First-principles data

With RPBE on r²SCAN geometries, we obtain for Mo substituting for Ir in amorphous Ir45Ta55 (averaged over sites) (remark: not checked against measurements; a learned potential made the glass; some hops end in hardly any well; only 2 sites gave a value; sites were chosen for an easy hop of the host's atom) a migration barrier into a neighboring Ir vacancy of 0.69 eV.